{"compound": "interstitial H in amorphous InGaZnO4 of low density (5.53 g/cm³)", "system": "charge -1, with H bonded to Zn at 1.63 Å, Zn at 1.71 Å, and 2.60 Å from the nearest O", "method": "r2SCAN", "remark": "a learned potential made the glass; this method's wavenumbers just missed their lab check", "highest hydrogen mode frequency, harmonic [cm^-1]": 1582, "Bader charge of H [e]": -0.41}
{"compound": "α-quartz SiO2", "space_group": "P3221", "system": "gold replacing silicon (AuSi), charge 0, spin 1/2, about C1 symmetry, nucleus: O with 2 Si at 1.61 to 1.62 Å, 6.05 Å from the atom with the most spin", "method": "HSE06", "¹⁷O A_iso [MHz]": -0.42, "oxygen-17 anisotropic hyperfine constant b, defined by A∥ = a + 2b [MHz]": -5.20, "¹⁷O CQ [MHz]": -4.79, "quadrupolar asymmetry parameter ηQ": 0.47, "local spin population from Voronoi analysis [electrons]": 0.027, "site-projected net spin of p character (PAW sphere) [electrons]": 0.025}
{"compound": "amorphous HfO2 surface with OH at an areal density of 6.7 nm⁻²", "system": "C atom (bonded to 2 O and C, and to O of the surface) of intact adsorbed CF3COOH, adsorbed at an areal density of 0.84/nm²", "method": "PBEsol ΔSCF on r2SCAN+rVV10 geometries", "remark": "its lab check passed, but had no case like this; one small patch, and a learned potential made the glass; at best metastable, as a reacted form is lower; a bond of the surface opens", "C 1s core ionization energy (relative to the vacuum level of the surface with no adsorbate, calibrated using one experimental peak) [eV]": 293.87}
{"compound": "diamond cubic Si", "space_group": "Fd-3m", "system": "complex formed by zinc at a substitutional site and a lattice vacancy (ZnSi–VSi), charge -2, spin 1, about C3v symmetry, nucleus: Si with 3 Si at 2.33 to 2.36 Å and 1 Zn at 2.38 Å, 4.33 Å from the atom with the most spin, mean of 3 alike", "method": "HSE06", "local spin population from Voronoi analysis [electrons]": 0.027, "net s-electron spin within the atom's projector augmented-wave sphere [electrons]": 0.003, "site-projected net spin of p character (PAW sphere) [electrons]": 0.012}
{"compound": "CH3C(C)CHC(C)C adsorbed on the Ru (0001) facet", "method": "RPBE//rev-vdW-DF2", "remark": "the same calculation in rev-vdW-DF2 missed its lab check", "reaction energy of formation from gaseous CH4 and gaseous H2 [eV]": 9.22}